Calculated properties

WO3 (tungsten trioxide) (No. 14), Ag interstitial by DD-RSH-CAM (remark: this charge state isn't settled) → distance from the Ag atom to its nearest neighbour, O (charge +3) 2.14 Å, distance from the Ag atom to its nearest neighbour, O (charge +2) 2.39 Å, distance from the Ag atom to its nearest neighbour, O (charge +1) 2.42 Å
Zn2SnO4 (zinc orthostannate) (No. 91), Ag on the Zn site, 4a site, CN = 6 (O), d_avg = 2.13 Å by HSE (remark: this charge state isn't settled) → distance from the Ag atom to its nearest neighbour, O (charge -1) 2.28 Å, displacement of the Ag atom from the lattice site (charge -1) 0.15 Å
Pb2ZrTiO6 (PZT 50/50) (No. 160), Ag on the Ti site by HSE → distance from the Ag atom to its nearest neighbour, O (charge -3) 2.09 Å, displacement of the Ag atom from the lattice site (charge -3) 0.70 Å
zircon-type hafnium silicate, Ag on the Hf site by HSE → distance from the Ag atom to its nearest neighbour, O (charge +1) 2.02 Å, displacement of the Ag atom from the lattice site (charge +1) 0.40 Å, distance from the Ag atom to its nearest neighbour, O (charge 0) 2.00 Å, displacement of the Ag atom from the lattice site (charge 0) 0.33 Å, distance from the Ag atom to its nearest neighbour, O (charge -1) 2.11 Å, displacement of the Ag atom from the lattice site (charge -1) 0.31 Å